Calculations on a Sc-for-Ca substitution in Ca1 Hf2 N4 Zn1 (space group #63) (1 out of 4) with DFT (r2SCAN) yield a substitution energy E_sub of -0.1 eV. With DFT-PBEsol, we obtain for a Ni-for-Cr substitution (site 1 of 2) in C2 Cr1 Mo1 (space group #164) (1 out of 8) a substitution energy E_sub of 2.2 eV. Calculations on P substituting for Se (5-fold site) in RbSnSe2S (space group P-1) (1 in 12) with DFT (LDA) (remark: doubtful: it includes the strain energy of another functional's geometry) yield a substitution energy E_sub of 1.1 eV. Calculations on a Sr-for-Lu substitution in monoclinic fergusonite lutetium niobate (1 out of 4) with DFT-PBEsol yield a substitution energy E_sub of 4.2 eV. Calculations on a Te-for-Al substitution in chalcopyrite copper aluminum sulfide (space group #122) (1 out of 8) with DFT-PBEsol yield a substitution energy E_sub of 4.4 eV. With DFT (r2SCAN), we obtain for an As-for-Ge substitution (site 1 of 2) in ordered Ge0.25Si0.75 (space group #115) (1 out of 12) a substitution energy E_sub of 0.5 eV. Calculations on a Sb-for-Te substitution (site 3 of 4) in Cd5 Mg1 Se2 Te4 (space group #156) (1 out of 12) with r2SCAN+rVV10 (remark: doubtful: it includes the strain energy of another functional's geometry) yield a substitution energy E_sub of 2.3 eV. With hybrid DFT (HSE06), we obtain for a Cu-for-Ni substitution in L12 PtNi3 (space group #221) (1 out of 24) (remark: doubtful: the cell isn't fully relaxed) a substitution energy E_sub of -0.4 eV. Calculations on an Al-for-B substitution in primitive tetragonal YRh4B4 (1 out of 16) with DFT-PBEsol yield a substitution energy E_sub of -0.1 eV. With PET-OMat-S (machine-learned potential), we obtain for S substituting for P (site 4 of 5) in Nb8AsP7 (space group Amm2) (1 in 14) a substitution energy E_sub of -0.2 eV. With DFT-PBEsol, we obtain for a Fe-for-Ti substitution in barium orthotitanate (space group #14) (1 out of 4) a substitution energy E_sub of 6.0 eV. With HSE06+D3(BJ), we obtain for a P-for-S substitution (site 4 of 4) in S8 Ta1 W3 (space group #44) (1 out of 16) (remark: doubtful: it includes the strain energy of another functional's geometry) a substitution energy E_sub of 2.3 eV.